Calculated properties

| formula | space group | case | method | density of states within about 0.2 eV of the Fermi energy [states/eV per atom] | mean Fermi velocity ⟨vF⟩ [10⁵ m/s] | mean in-plane stress σ∥ (positive = tensile) [GPa] |
|---|---|---|---|---|---|---|
| TaPt | No. 63 | biaxial ε∥ = -3%, (010) plane | r2SCAN | 0.878 | 4.114 | -11.97 |